{"compound": "the reaction SiH4* + I* → SiH3* + HI* on Si-terminated HfSi(210) (axes b < c < a)", "method": "optB88-vdW//rev-vdW-DF2", "remark": "not checked against measurements", "reaction energy (each species adsorbed separately) [eV]": 1.38}
{"compound": "ordered Hf0.5Zr0.5O2", "space_group": "Pc", "system": "Si(Hf), N↑ − N↓ equivalent to 0 μB at q = 0 and 1 μB at q = -1, higher-lying local minimum at q = 0", "method": "HISS", "remark": "the host also self-traps holes; such values missed their lab check", "vertical emission energy if radiative (hole capture at charge -1) [eV]": 3.18}
{"compound": "wurtzite AlN", "space_group": "P63mc", "system": "Si on Al's site next to a vacancy of Al, charge +1, C1 symmetry", "method": "PBEsol at r²SCAN's lattice", "remark": "the ground state's spin is unsure", "bond length Si-N (the shortest at the defect) [Å]": 1.736}
{"compound": "gaseous SnFBr", "system": "name: bromofluorotin", "method": "G0W0@ωB97X-D3(BJ)//ωB97X-D3(BJ)", "binding energy of occupied level 1 (counted from the highest, with levels of like energy grouped) [eV]": 10.3}
{"compound": "Ge(100)-(2×1)-H with singly H-terminated dimer atoms", "system": "reaction Ge-H* + Ti(OiPr)4 → Ge-Ti(OiPr)3* + iPrOH (ligand exchange on a hydrogen-ended surface), 1.28 nm² supercell", "method": "r²SCAN+rVV10", "remark": "not checked against measurements; crowded by its periodic images; the saddle may be that of another motion", "activation barrier (from the adsorbed state) [eV]": 0.82, "transition-state energy (relative to the separated reactants) [eV]": 0.03, "reverse barrier (from the adsorbed products) [eV]": 0.42}
{"compound": "interstitial H in amorphous SnO2", "system": "charge -1, as a hydroxyl whose O is bonded to Sn at 2.12 Å, Sn at 2.13 Å, with the next O 2.65 Å from H", "method": "r²SCAN", "remark": "a learned potential made the glass; this method's wavenumbers just missed their lab check", "harmonic O-H stretch wavenumber [cm-1]": 3062, "O-H bond length [Å]": 0.994, "Bader charge of H [e]": 0.48}
{"compound": "bare Pt(111)", "system": "band of the Mo-Cl stretch of Cl bonded to Mo (one mode per cell) at the reacting site after the step MoO2Cl2 → MoO2Cl* + Cl*, 1.1 nm² cell", "method": "GGA-PBEsol", "remark": "not checked against measurements; the product may have lower forms", "infrared intensity (per cell, field normal to the surface) [km/mol]": 20}
{"compound": "reaction Ni(tmeda)* → Ni* + tmeda* on Al-terminated Ni2Al3(10-11)", "system": "tmeda: tetramethylethylenediamine", "method": "harmonic transition-state theory on optB88-vdW//rev-vdW-DF2", "remark": "the same calculation in rev-vdW-DF2 missed its lab check on barriers; the surface itself rearranges", "log10 of the forward rate constant in s⁻¹ (200 °C)": -1.8, "log10 of the forward rate constant in s⁻¹ (300 °C)": 0.7, "log10 of the forward rate constant in s⁻¹ (400 °C)": 2.5, "log10 of the backward rate constant in s⁻¹ (300 °C, per site at unit coverages)": 3.3}
{"compound": "TiAl intermetallic", "space_group": "P4/mmm", "system": "L1_0 structure under a constant hydrostatic tension of 2 GPa, uniaxial tension along [001] with the other stresses relaxed, stress and strain measured from the hydrostatic state", "method": "RPBE", "remark": "past the first instability in r2SCAN", "true tensile stress (at 5% tensile strain) [GPa]": 5.53, "true tensile stress (at 7.5% tensile strain) [GPa]": 8.08, "true tensile stress (at 10% tensile strain) [GPa]": 10.4, "true tensile stress (at 12.5% tensile strain) [GPa]": 12.7, "true tensile stress (at 15% tensile strain) [GPa]": 15.1, "true tensile stress (at 17.5% tensile strain) [GPa]": 17.3}
{"compound": "the aqueous cleavage of the Ge-H bond of GeH(GeH3)2-H (a cluster model of germanium) by NH2O⁻", "system": "3 further explicit waters, etchant at 1 mol/L, associative path", "method": "LC-ωPBE-D3(BJ)/SMD//B3LYP-D4", "remark": "this method missed its lab check", "Gibbs energy of the reactant complex relative to the separated reactants (25 °C) [kJ/mol]": 18.9, "Gibbs energy of the intermediate relative to the separated reactants (adduct, 25 °C) [kJ/mol]": 74.9, "Gibbs energy of the second transition state relative to the separated reactants (Ge-H breaks and 2 H transfers, 25 °C) [kJ/mol]": 125.3, "Gibbs energy of the product complex relative to the separated reactants (25 °C) [kJ/mol]": 35.7}
{"compound": "reaction Ru(acac)2(CO)2* → Ru(acac)(CO)2* + acac* on Al-terminated RuAl(100) precovered with 4.3 C2H5 per nm²", "system": "1.61 nm² cell, acac: acetylacetonate", "method": "RPBE//rev-vdW-DF2", "remark": "any barrier to entering the layer is left out; only an estimate, as no saddle converged; the top lies below the separated reactants or products", "energy of the transition state relative to the gas-phase reactant [eV]": 1.56}
{"compound": "α-quartz SiO2", "space_group": "P3221", "system": "C on O's site next to interstitial Cu, net spin 1 μB at charge 0 and 0 μB at charge -1, in a metastable form at charge -1", "method": "DD-r²SCAN", "remark": "such values missed their lab check", "relaxation energy (charge 0, from the geometry of charge -1) [eV]": 1.09, "Huang Rhys factor (charge 0, from the geometry of charge -1)": 22, "effective phonon energy (charge 0, along the 0/-1 configuration coordinate) [meV]": 39, "relaxation energy (charge -1, from the geometry of charge 0) [eV]": 1.05, "Huang Rhys factor (charge -1, from the geometry of charge 0)": 22, "effective phonon energy (charge -1, along the 0/-1 configuration coordinate) [meV]": 38}
{"compound": "2H-MoSe2", "system": "Ag(Mo)", "method": "HSE", "remark": "not converged with the cell's size; less sure for a partly filled d or f shell", "transition level above valence band (+1/0) [eV]": 0.16, "transition level below conduction band (+1/0) [eV]": 1.26}
{"compound": "unsupported 6-cation-layer Hf0.5Zr0.5O2 (-111) slab cleaved from the monoclinic P21/c phase", "system": "Hf and Zr in alternate planes, bare, doped with 1 Ta for Hf and 1 N for O per 44 Å² cell, dopants in the second cation layer", "method": "r²SCAN on r²SCAN+rVV10 geometries", "remark": "not checked against measurements", "solution energy (taking up monoclinic TaON and giving off monoclinic HfO2) [eV per Ta]": 0.285, "change on doping in the vacuum-level step (face near the dopants minus far face) [eV]": 0.10}
{"compound": "alpha-Al2O3", "space_group": "R-3c", "system": "Ge on Al's site next to Hf on Al's site, charge +1, spin 1/2, about C3 symmetry, nucleus: Hf with 6 O at 2.03 to 2.06 Å, part of the defect, 2.78 Å from the atom with the most spin", "method": "r²SCAN on HSE06 geometries", "remark": "this charge is never the stable one; the isotropic part lacks core polarization", "isotropic ¹⁷⁷Hf hyperfine coupling a [MHz]": -18.7, "axial ¹⁷⁷Hf hyperfine coupling b (A∥ = a + 2b) [MHz]": 0.50}
{"compound": "molybdenum silicide (MoSi2)", "space_group": "I4/mmm", "system": "Co(i)", "method": "r²SCAN", "Bader charge of Co [e]": -2.42, "magnetic moment of Co [μB]": 0, "relaxation volume [Å³]": 16.4, "shortest Co-Si distance [Å]": 2.03, "shortest Co-Mo distance [Å]": 2.60}
{"compound": "4H-SiC", "system": "O(i)-Si(C) associate, 4H polytype, charge +1, spin 1/2, on the quasi-cubic site of C, about C1 symmetry, nucleus: Si with 1 O at 1.63 Å and 3 Si at 2.12 to 2.28 Å, part of the defect and with the most spin", "method": "DD-PBE0 on HSE06 geometries", "remark": "this charge is never the stable one", "net spin on the atom (in its Voronoi cell) [electrons]": 0.327}
{"compound": "gaseous C6F6", "system": "name: hexafluorobenzene", "method": "G0W0@ωB97X-D3(BJ)//ωB97X-D3(BJ)", "remark": "not checked against measurements", "binding energy of occupied level 10 (counted from the highest, with levels of like energy grouped) [eV]": 20.3, "binding energy of occupied level 11 (counted from the highest, with levels of like energy grouped) [eV]": 20.6, "binding energy of occupied level 12 (counted from the highest, with levels of like energy grouped) [eV]": 20.6, "binding energy of occupied level 13 (counted from the highest, with levels of like energy grouped) [eV]": 22.5, "binding energy of occupied level 14 (counted from the highest, with levels of like energy grouped) [eV]": 25.4, "binding energy of occupied level 15 (counted from the highest, with levels of like energy grouped) [eV]": 28.6}
{"compound": "Mo2C", "space_group": "Pbcn", "system": "cleavage on the (010) plane, ζ-Fe2N-type structure, axes a < c < b, cut between atomic planes 1.54 Å apart, with Mo and C outermost on both sides", "method": "r²SCAN", "remark": "r2SCAN probably overstates the clean faces' magnetism", "traction (at a rigid opening of 1.4 Å) [GPa]": 27.7, "traction (at a rigid opening of 1.9 Å) [GPa]": 14.3, "traction (at a rigid opening of 2.6 Å) [GPa]": 5.83, "traction (at a rigid opening of 3.6 Å) [GPa]": 1.59}
{"compound": "short-circuited metal-ferroelectric-metal capacitor of P4mm PbTiO3(001) with NbO2-terminated SrNbO3(001) as the metal", "system": "17 cation planes thick, ending in PbO, cubic perovskite SrNbO3 strained to fit the film, started as one domain, polarity named as it started, planes counted from the interface that the polarization points away from", "method": "r²SCAN+rVV10", "remark": "not checked against measurements; the film split into two opposed domains, so its polarization and field are only means; the relaxation didn't fully converge", "mean cation Bader charge in cation plane 13 [e]": 1.42, "mean cation Bader charge in cation plane 14 [e]": 2.24, "mean cation Bader charge in cation plane 15 [e]": 1.42, "mean cation Bader charge in cation plane 16 [e]": 2.24, "mean cation Bader charge in cation plane 17 [e]": 1.41}
{"compound": "SiO2 on Si(111) (model 2)", "system": "Si dangling bond (backed by three O) (charge +1; 1.0 Å into the amorphous SiO2 from the interface; nearest its centre are Si at 0.0 Å, O at 1.6 Å and O at 1.6 Å) in a stack", "method": "PBEsol on HSE06 geometries", "remark": "atoms' shifts narrowly missed their lab check; one small model of the interface", "initial-state Si 2p binding-energy shift caused by the defect (one atom 0.0 Å from the defect's centre) [eV]": 2.13, "initial-state O 1s binding-energy shift caused by the defect (one atom 1.6 Å from the defect's centre, the lower in value of 2 sorts there) [eV]": 0.91, "initial-state O 1s binding-energy shift caused by the defect (mean over 2 atoms 1.6 Å from the defect's centre, the higher in value of 2 sorts there) [eV]": 1.09, "initial-state O 1s binding-energy shift caused by the defect (one atom 1.8 Å from the defect's centre) [eV]": 2.72, "initial-state Si 2p binding-energy shift caused by the defect (one atom 3.0 Å from the defect's centre, the lower in value of 2 sorts there) [eV]": 0.42, "initial-state Si 2p binding-energy shift caused by the defect (one atom 3.0 Å from the defect's centre, the higher in value of 2 sorts there) [eV]": 1.26}
{"compound": "Mg-decorated (11-21)[1-100] symmetric tilt grain boundary in hcp Ru", "system": "GB solute coverage = 1.19 atoms nm⁻²", "method": "r²SCAN", "remark": "this method missed its lab check", "segregation energy from its most stable site in bulk Ru (negative if bound) (most stable site) [eV]": -0.61}
{"compound": "boron interstitial close to the amorphous Al2O3/amorphous InGa3Zn2O8 interface", "system": "1.4 Å into the amorphous InGa3Zn2O8 from interface 2, bonded to 4 O at charge +3, bonded to 1 Ga + 2 O at charge +1", "method": "HSE", "remark": "one site in one model; one charge is only metastable; the glass itself may hold the carrier; includes a wider rearrangement of the stack; the defect moves or rebonds away from this site; not converged with the cell's size; an unsure charge correction; its depth differs with its charge; this method missed its lab check", "transition level above valence band of amorphous InGa3Zn2O8 (+3/+1) [eV]": 3.48, "transition level below conduction band of amorphous InGa3Zn2O8 (+3/+1) [eV]": -0.61, "transition level above valence band of amorphous Al2O3 (+3/+1) [eV]": 3.09, "transition level below conduction band of amorphous Al2O3 (+3/+1) [eV]": 2.34}
{"compound": "gas-phase abstraction from Al(C2H5)3 by atomic bromine to form Al(CH3CH)(C2H5)2 and HBr", "method": "collision-limit rate theory on PW6B95-D3(BJ)//ωB97X-D3(BJ)", "remark": "no saddle was found, and the real rate may be far lower; the pair may be trapped as a complex", "log10 of an upper bound on the rate constant in cm³ molecule⁻¹ s⁻¹ (100 °C, high-pressure limit)": -10.5, "log10 of an upper bound on the rate constant in cm³ molecule⁻¹ s⁻¹ (200 °C, high-pressure limit)": -10.0, "log10 of an upper bound on the rate constant in cm³ molecule⁻¹ s⁻¹ (300 °C, high-pressure limit)": -9.7, "log10 of an upper bound on the rate constant in cm³ molecule⁻¹ s⁻¹ (400 °C, high-pressure limit)": -9.5}
{"compound": "gas-phase dissociation Co(CO)2(NO)(thf) → Co(CO)2(thf) + NO", "system": "thf: tetrahydrofuran", "method": "B2GP-PLYP-D3(BJ)//ωB97X-D3(BJ)", "remark": "not checked against measurements; spin-contaminated", "bond dissociation energy at 0 K [eV]": 2.05}
{"compound": "gaseous GaCl2I", "system": "name: dichloroiodogallium", "method": "G0W0@ωB97X-D3(BJ)//ωB97X-D3(BJ)", "remark": "not checked against measurements", "binding energy of occupied level 8 (counted from the highest, with levels of like energy grouped) [eV]": 21.7, "binding energy of occupied level 9 (counted from the highest, with levels of like energy grouped) [eV]": 24.9, "binding energy of occupied level 10 (counted from the highest, with levels of like energy grouped) [eV]": 25.5, "binding energy of occupied level 11 (counted from the highest, with levels of like energy grouped) [eV]": 28.2, "binding energy of occupied level 12 (counted from the highest, with levels of like energy grouped) [eV]": 28.3}
{"compound": "additional N atom in a-Ta75Si25", "system": "averaged over the simulated samples", "method": "r²SCAN", "remark": "not checked against measurements; a learned potential made the glass", "zero-point correction to the activation energy of permeation (from N2 gas) [eV]": 0.00}
{"compound": "amorphous Ga-Zn oxide (Ga:Zn = 2:1)", "system": "O atom (bonded to 1 Ga and 2 Zn; 3.01 Å from the defect) at an O vacancy with one H 2.0 Å away (charge -1; as H on metal; the missing O was bonded to 2 Ga and 2 Zn; the metals nearest to the vacant site are Ga at 1.5 Å, Zn at 1.6 Å, Ga at 2.0 Å, Zn at 2.7 Å and Zn at 2.8 Å)", "method": "r²SCAN", "remark": "such values missed their lab check; a learned potential made the glass; metals trap two of the electrons", "quadrupole coupling C_Q of ¹⁷O [MHz]": 5.74, "field-gradient asymmetry η": 0.48}
{"compound": "V_O in a-In-Ga-Zn-O (In:Ga:Zn = 2:1:2)", "system": "simulation cell of 161 atoms, sample ID 7", "method": "HISS", "remark": "a learned potential made the glass; not checked against measurements", "long-range migration barrier from the deepest site (charge +2) [eV]": 1.79}
{"compound": "Ga vacancy with added 2 H near the interface of SiO2 on the polar faces of GaN", "system": "3.3 Å deep in GaN, interface 1, Ga-face (0001) GaN/SiO2", "method": "r²SCAN", "remark": "one site in one model; not checked against measurements", "passivation reaction energy (negative if exothermic) exchanging atoms with H2 molecules (Fermi level at mid-gap of GaN) [eV]": -4.86}
{"compound": "amorphous Ga2O3", "system": "O atom (bonded to 3 Ga; 2.94 Å from the defect) at interstitial H (charge +1; as a hydroxyl; nearest metals Ga at 2.4 Å, Ga at 2.5 Å, Ga at 3.0 Å, Ga at 3.1 Å and Ga at 3.2 Å)", "method": "r²SCAN", "remark": "not checked against measurements; a learned potential made the glass; without the cell's charged background, about 0.2 eV higher per unit of positive charge; with the core hole its sign may differ", "initial-state O 1s binding-energy shift (relative to its element's mean in the defect-free film) [eV]": 0.47, "initial-state O 1s binding-energy shift (relative to the same atom without the defect) [eV]": 0.04}
{"compound": "antiparallel BL MgCl2 in the AbC AcB → AbC BaC sliding transition", "system": "site order: bottom to top, uppercase = anion", "method": "rev-vdW-DF2", "remark": "not checked against measurements", "energy of a shear domain wall (Frenkel-Kontorova model) [eV/nm]": 0.399, "energy of a tensile domain wall (Frenkel-Kontorova model) [eV/nm]": 0.644, "width of a tensile domain wall (Frenkel-Kontorova model) [nm]": 5.89}